rSCAN gives a (11-20) film of Si5C (about 7 Å thick ({110} on the underlying cubic axes)) a mean density of states in a window of roughly ±0.2 eV centred on EF of 0.161 states/eV per atom.
DFT-PBE predicts that the (001) surface of rock-salt HfN (Fm-3m) (9.0 Å film) has a mean density of states in a window of roughly ±0.2 eV centred on EF of 0.428 states/eV per atom.